alpha-BaO8P2Zr, fluorine incorporated on the oxygen sublattice (F_O) (site 3 of 3), 1 out of 24 by r2SCAN50 -> theoretical largest eigenvalue gap in the neighborhood of the Fermi level 5.126 eV, theoretical E_gap (HOMO-LUMO) 4.784 eV, total spin moment per cell 1 μB, maximum spin magnetic moment on a single atom 0.480 μB
Co2Fe3Mn(010) surface (Cmmm), t_film = 11.9 Å by vdW-DF-cx -> mean density of states in a window of roughly ±0.2 eV centred on E_F 0.973 states/eV per atom, spin polarization near the Fermi level 16.65 %, maximum spin magnetic moment on a single atom 2.795 μB
AgGeSiP3 (Cm), (010) surface, 3.8 Å film by DFT (PBEsol) -> valence band maximum below the vacuum level 5.28 eV
CsLaSTe (R3m), (11-20) surface, 4.5 Å film by DFT (PBEsol) -> valence band maximum below the vacuum level 4.66 eV